{"compound": "SrCu2GeSe4", "space_group": "Ama2", "method": "a calculation of effective masses (r²SCAN on HSE06's structure, without spin-orbit coupling)", "effective hole mass m_h* along the direction of smallest mass [m₀]": 0.46, "hole effective mass in the heaviest direction [m₀]": 3.89, "energy separation to the next band at the valence band maximum [eV]": 0.41, "closest approach in energy of the next band to the lowest conduction band in the vicinity of the CBM [eV]": 0.49, "minimum energy spacing between the highest and second-highest valence bands near the band edge [eV]": 0.24, "energy separation between the CBM and the opposite-spin conduction band edge [eV]": 0.00}
{"compound": "MgZnSn2O6", "space_group": "R3", "method": "a calculation of effective masses (r²SCAN on HSE06's structure, without spin-orbit coupling)", "effective hole mass m_h* along the direction of smallest mass [m₀]": 2.10, "hole effective mass in the heaviest direction [m₀]": 4.43, "energy separation to the next band at the valence band maximum [eV]": 0.26, "closest approach in energy of the next band to the lowest conduction band in the vicinity of the CBM [eV]": 3.68, "minimum energy spacing between the highest and second-highest valence bands near the band edge [eV]": 0.02}